Compound & Space group & System & Method & Vacuum work function [eV] \\
\hline
Y2Os3B5 & C2, #5 & (20-1) facet & DFT-r2SCAN & 2.80 \\
Mg7Au2In & P4/mmm, #123 & (105) facet & r²SCAN+rVV10 & 3.91 \\
CoAl6 & Cmcm & (201) surface, no spin & DFT-PBEsol & 4.19 \\
Mn2Co3Si & P-3m1, #164 & (10-12) facet & DFT-r2SCAN & 4.58 \\
Hf2NiGa3 & R-3m, #166 & (12-32) facet, no spin & DFT-PBEsol & 4.05 \\
Y12Ni6Cd & Im-3, #204 & (111) facet & DFT-r2SCAN & 3.33 \\
Cu4AuAl & C2/m, #12 & (11-2) facet & DFT-r2SCAN & 4.87 \\
TaNbB & Cmcm, #63 & (150) facet & r²SCAN+rVV10 & 4.72 \\
Pd4AuB & C2/m, #12 & (11-1) facet & DFT-r2SCAN & 4.97 \\
MoB & I41/amd & (105) surface & DFT-r2SCAN & 4.95 \\
Hf2Pd3Zn & P4mm, #99 & (110) facet & DFT-r2SCAN & 4.40 \\
KNb4O6 & P4/mmm & (001) surface & DFT-r2SCAN & 2.05 \\
HfBi & Cmcm, #63 & (041) facet & r²SCAN+rVV10 & 4.18 \\
Y3HgTe2 & Immm, #71 & (001) facet & r²SCAN+rVV10 & 3.36 \\
Sr3Ta4O12 & Im-3m, #229 & (211) facet & DFT-r2SCAN & 2.81 \\
MgIrIn2 & Cmcm & (021) surface & DFT-r2SCAN & 3.30 \\
Nb8Mo & Fmmm, #69 & (100) facet & r²SCAN+rVV10 & 4.66 \\
Ac2Ga2Te & R-3m, #166 & (01-18) facet & r²SCAN+D4 & 3.37 \\
Th2PbC & P63/mmc & (10-10) surface & DFT-r2SCAN & 2.92 \\
L21 MgNi2Sb & - & (110) facet, no spin & r²SCAN+rVV10 & 4.16 \\
Ti5Si4 & P41212, #92 & (110) facet & DFT-r2SCAN & 4.59 \\
Sc2MgZn3 & P4/mmm, #123 & (001) facet & DFT-r2SCAN & 3.43 \\
Fe5B2 & Cmmm & (101) surface & r²SCAN+rVV10 & 5.05 \\
LaIrIn2 & Pbcm & (010) surface & DFT-r2SCAN & 3.12 \\